First-principles data

Crystal  Space group  Case  Functional  Remark  Result
zirconia (ZrO2)  P4_2/nmc  tetragonal polymorph, stretched along [100] under uniaxial stress  r²SCAN  -  volumetric strain at a tensile strain of 1% 0.3 %
zirconium carbide (ZrC)  Fm-3m  under uniaxial tension along [100], all other stress components relaxed  r²SCAN  -  volumetric strain at a tensile strain of 1% 0.6 %; volumetric strain at a tensile strain of 2.5% 1.6 %; volumetric strain at a tensile strain of 5% 3.2 %; volumetric strain at a tensile strain of 7.5% 4.9 %
boron arsenide (BAs)  F-43m  constant hydrostatic P = 4 GPa, tension ∥ [100], other σ_ij relaxed, σ and ε referenced to the state under P alone  r²SCAN  -  volumetric strain at a tensile strain of 1% 0.6 %; volumetric strain at a tensile strain of 2.5% 1.5 %; volumetric strain at a tensile strain of 5% 3.2 %; volumetric strain at a tensile strain of 7.5% 5.0 %; volumetric strain at a tensile strain of 10% 6.9 %; volumetric strain at a tensile strain of 12.5% 8.9 %
ruthenium dioxide (RuO2)  P4_2/mnm  rutile-type structure, shear on (010) along [001], other stresses relaxed  r²SCAN  run without spin, though a magnetic state lies lower at the highest stress; past the first instability in r2SCAN  relative volume change at 26.2% shear strain 0.9 %; relative volume change at 27.1% shear strain 1.1 %
TiSi2  P6222  C40 structure, in tension along [2-1-10], other stresses relaxed  r²SCAN  -  volumetric strain at a tensile strain of 15% 11.8 %; volumetric strain at a tensile strain of 17.5% 13.6 %
ruthenium (Ru)  Fm-3m  under [110] uniaxial compressive stress  r²SCAN  past the first instability in r2SCAN  volumetric strain (expansion positive) under 8% compressive strain -4.0 %; volumetric strain (expansion positive) under 10% compressive strain -4.8 %; volumetric strain (expansion positive) under 12% compressive strain -5.3 %; volumetric strain (expansion positive) under 14% compressive strain -5.5 %; volumetric strain (expansion positive) under 14.7% compressive strain -4.9 %; volumetric strain (expansion positive) under 15.4% compressive strain -4.3 %
boron nitride (BN)  P6_3/mmc  layered hexagonal structure, uniaxial tension along [2-1-10], other stresses relaxed  r²SCAN+rVV10  past the first instability in r2SCAN+rVV10  volumetric strain at a tensile strain of 40% 13.3 %
BeTe  F-43m  in shear on (111) along [1-10], other stresses relaxed  r²SCAN  -  relative volume change at 38.5% shear strain -1.3 %; relative volume change at 40.2% shear strain -1.0 %